Calculated properties

Calculations on the clean RuO2(110) surface with an adsorbed Bi_3 cluster (unreacted with the surface) with RPBE (remark: the same calculation in r2SCAN+rVV10 missed its lab check; the slab's magnetism may be an artefact) yield an energy of the heaped or upright form relative to the flat-lying form of 0.61 eV.